compound & system & theory & remark & result \\
\hline
α-cristobalite SiO$_2$(101) slab with single (Q3) silanols at a coverage of 4.9 nm⁻² & C atom (in C2HO3Ru; bonded to O and Ru; one of 2 alike) of the adsorbed product of the step O-Ru(C5H5)(CO)2* + H2O → O-Ru(OH)(CO)2* + CpH (earlier: RuCpEt(CO)2 binds at O-H and loses Et as C2H6), coverage 0.61 per nm² & r2SCAN ΔSCF on r2SCAN+rVV10 geometries & not checked against measurements; the product may have lower forms & initial-state part of the C 1s shift (relative to C bonded to O and Ru in gaseous RuCpEt(CO)2) 1.59 eV \\
H_fcc/Ru(0001) at θ_H = 1 & C atom (in C7H20NSi, which has no bond to the surface; bonded to 3 H and Si; C-Si 1.85 Å; one of 2 alike) of reacted SiMe3(NEt2) (turned into C7H20NSi (with H from the slab, with no bond to the surface)), coverage 0.99 per nm² & r2SCAN ΔSCF on r2SCAN+rVV10 geometries & not checked against measurements; other products may be lower & initial-state part of the C 1s shift (relative to C bonded to 3 H and Si in gaseous SiMe3(NEt2), after adding the adsorbate-free surface's work function) 2.39 eV \\
TiN(111), with a full layer of O in the places of the next N, and H on one O in three & C atom (in C5H14AlO; bonded to H, O and 2 C) of reacted AlMe2(OiPr) (turned into C5H14AlO (with H from the slab, on O)), coverage 1.08 per nm² & r2SCAN ΔSCF on r2SCAN+rVV10 geometries & not checked against measurements; an idealized termination; other products may be lower & initial-state part of the C 1s shift (relative to C bonded to H, O and 2 C in gaseous AlMe2(OiPr), after adding the adsorbate-free surface's work function) 0.60 eV \\
bare Cu(111) surface & C atom (in C6H16NSi; bonded to 3 H and C; one of 4 alike) of reacted SiH3(NiPr2) (split into C6H16NSi (on Cu) and H (on Cu)), coverage 1.14 per nm² & r2SCAN ΔSCF on r2SCAN+rVV10 geometries & not checked against measurements; other products may be lower & initial-state component of the C 1s binding-energy shift with respect to C bonded to 3 H and another C in the free SiH$_3$(NiPr$_2$) molecule (vacuum-referenced by adding the adsorbate-free surface's work function) 0.90 eV \\
OH/H-terminated Si(100)-(2×1) (one of each per dimer, all OH on the same side of the dimer row) & C atom (in C5H2F6O2; bonded to 2 C and O) of reacted hexafluoroacetylacetone (enol) (inserted into a surface Si-Si bond), coverage 0.85 per nm² & r2SCAN ΔSCF on r2SCAN+rVV10 geometries & not checked against measurements; other products may be lower & initial-state part of the C 1s shift (relative to C bonded to O and 2 C in gaseous Hhfac, 1.23, 1.43 and 1.54 Å from its heavy neighbours) -1.37 eV \\